Within r²SCAN0, SnGeSi4 in I-4m2 (under biaxial strain of -1.5% in the (001) plane) is found to have a calculated band gap of 1.48 eV. In4BP5 in R3m was studied in HSE06 hybrid DFT (remark: doubtful), where its calculated band gap equals 0.37 eV. Mg2SiO4 in Cmc21 (-1.2% biaxial strain in the (001) plane) was studied in HSE12, where its calculated band gap equals 7.48 eV. Measurements on unstrained Mg2SiO4 (forsterite, olivine, Pnma) find a band gap of 8.8 eV (approximate). GeZr4S3Se7 in P3m1 (on the lattice of HfZr4S3Se7) was studied in rVV10, where its calculated band gap equals 0.00 eV. AlGaBaSe4 in P4/nbm was studied in r²SCANh, where its calculated band gap equals 2.93 eV. Sr2TeI2 in R-3m was studied in PBE0+SOC, where its calculated band gap equals 3.98 eV. Nb5Ta2Ti in I4/mmm was studied in GGA-PBEsol, where its calculated band gap equals 0.00 eV. PbNa2I4 in Cmmm (under biaxial strain of -1.2% in the (001) plane) was studied in TASK, where its calculated band gap equals 4.10 eV. Within DD-RSH-CAM, BiSb3S4Se2 in Cm is found to have a calculated band gap of 0.72 eV. CdI2-type SiS2 in P-3m1 (-0.5% uniaxial strain along [11-20]) was studied in rVV10, where its calculated band gap equals 1.27 eV. Within optB88-vdW, GeSbTe3 in R3m (-1.6% uniaxial deformation along [1-100]) is found to have a calculated band gap of 0.00 eV. Within v2-sregTM, SnSeTe in P-3m1 (under biaxial strain of -1.5% in the (0001) plane) is found to have a calculated band gap of 0.00 eV.